Calculated properties

Q: What does PBEsol give for rhombohedral CaTi₂Ge₂O₉ [#167]?
A: The bulk modulus B is 135 GPa.

Q: What does r2SCAN give for orthorhombic MgBeS₂ [#33]?
A: The bulk modulus B is 76 GPa.

Task: estimate the r2SCAN result for orthorhombic Sr₂Pd [#62].
Answer: bulk modulus B 30 GPa

Task: estimate the r2SCAN+rVV10 result for tetragonal Ni₅SiTe₂ [#139].
Answer: bulk modulus B 53 GPa

Q: What does r2SCAN give for PdBe4 [I4/m]?
A: The bulk modulus B is 151 GPa.

Q: What does r2SCAN give for orthorhombic CuNiVO₄ [#63]?
A: The bulk modulus B is 150 GPa.

Q: What does r2SCAN give for orthorhombic PtAuInBi [#25]?
A: The bulk modulus B is 99 GPa.

Q: What does r2SCAN give for Ba3Zn7O10 [Pnnm]?
A: The bulk modulus B is 68 GPa.

Task: estimate the r2SCAN+rVV10 result for rhombohedral Hf₂AsTe₂ [#166].
Answer: bulk modulus B 43 GPa

Q: What does PBEsol give for tetragonal Lu₂BC₂ [#139]?
A: The bulk modulus B is 135 GPa.

Q: What does PBEsol give for monoclinic Sc₆SeS₄ [#12]?
A: The bulk modulus B is 94 GPa.

Q: What does r2SCAN give for orthorhombic CdSnP₂ [#33]?
A: The bulk modulus B is 64 GPa.

Task: estimate the r2SCAN result for cubic Th₁₁Fe₁₂C₁₈ [#217].
Answer: bulk modulus B 157 GPa

Q: What does r2SCAN give for tetragonal PtCu₃Be₄ [#139]?
A: The bulk modulus B is 168 GPa.

Q: What does r2SCAN+rVV10 give for RbTlGa2Te3 [C2/m]?
A: The bulk modulus B is 26 GPa.

Task: estimate the PBEsol result for ThCr2Si2-type ScCo₂Si₂.
Answer: bulk modulus B 172 GPa

Q: What does r2SCAN+rVV10 give for hexagonal Sr₂PrY₂As₄Br [#194]?
A: The bulk modulus B is 56 GPa.

Q: What does r2SCAN+rVV10 give for monoclinic NbOCl₂ [#5]?
A: The bulk modulus B is 34 GPa.

Task: estimate the r2SCAN result for monoclinic TbMgB₅O₁₀ [#14].
Answer: bulk modulus B 162 GPa

Q: What does r2SCAN give for Ta3C2S [R3m]?
A: The bulk modulus B is 267 GPa.

Q: What does r2SCAN give for zinc blende CoSe?
A: The bulk modulus B is 61 GPa.

Task: estimate the r2SCAN result for orthorhombic VCrAlB₂ [#63].
Answer: bulk modulus B 193 GPa

Task: estimate the r2SCAN result for rhombohedral MoSiC₂ [#160].
Answer: bulk modulus B 273 GPa

Q: What does r2SCAN give for orthorhombic La₆TiRu₂N₉ [#71]?
A: The bulk modulus B is 157 GPa.